Computed values

SiSn (space group Amm2, #38) by r2SCAN -> lowest Γ-point phonon frequency excluding acoustic modes (imaginary reported as negative) 31.83 1/cm
barium cadmium telluride BaCdTe$_2$ (space group I$\bar{4}$m2, #119) by SevenNet-l3i5 (machine-learned potential) -> Hill shear modulus 10.24 GPa, VRH Young's modulus 27.62 GPa, single-crystal elastic constant C11 55.06 GPa, single-crystal elastic constant C12 12.47 GPa, single-crystal elastic constant C13 20.57 GPa, single-crystal elastic constant C33 58.45 GPa